Computed values

Crystal	Space group	System	Functional	Remark	Result
beta-trisilicon tetranitride	-	Zn-on-Si substitution (Zn_Si), net spin 1 μB at charge +1 and 2 μB at charge 0	DFT-HSE06	the spin is unsure; a lower electronic state was found; one vibration describes it poorly; such barriers missed their lab check, and real ones can be far lower	classical capture barrier from the configuration-coordinate curves (electron capture at charge +1) 1.27 eV
indium gallium zinc oxide	P2/m	P-on-O substitution (P_O), with its cations ordered, on the O site with 3 In + 1 Zn neighbours at a mean 2.12 Å, net spin 0 μB at charge +7 and 1 μB at charge +6, in a metastable form at charge +6	DFT-r2SCAN	it has rearranged away from the named sites; one charge is never the lowest (negative U); an unsure charge correction; such barriers missed their lab check, and real ones can be far lower	classical capture barrier from the configuration-coordinate curves (hole capture at charge +6) 0.01 eV
gallium mononitride	-	As-on-Ga substitution (As_Ga), net spin 1 μB at charge +1 and 0 μB at charge 0	DFT-HSE06	one charge is never the lowest (negative U); one vibration describes it poorly; such barriers missed their lab check, and real ones can be far lower	classical capture barrier from the configuration-coordinate curves (electron capture at charge +1) 0.02 eV; Marcus capture barrier (electron capture at charge +1) 0.03 eV; Marcus capture barrier (hole capture at charge 0) 0.35 eV
α-Al2O3	R-3c	S on O's site, net spin 0 μB at charge +2 and 1 μB at charge +1	HISS	one charge is never the lowest (negative U); a lower electronic state was found; one vibration describes it poorly; such barriers missed their lab check, and real ones can be far lower	classical capture barrier from the configuration-coordinate curves (electron capture at charge +2) 2.28 eV; Marcus capture barrier (electron capture at charge +2) 1.04 eV; classical capture barrier from the configuration-coordinate curves (hole capture at charge +1) 0.04 eV; Marcus capture barrier (hole capture at charge +1) 0.05 eV